DFT results

crystal; space group; system; functional; result
RhAs(011) surface; Pnma, no. 62; sites: 1; RPA, on RPBE's structures; "adsorption energy of O in the RPA 1.48 eV; adsorption energy of OH in the RPA 0.40 eV; adsorption energy of O less that of OH in the RPA 1.08 eV"
NbGaSi; Cmcm; (010) surface, sites: 1; RPA, on RPBE's structures; adsorption energy of O in the RPA -0.46 eV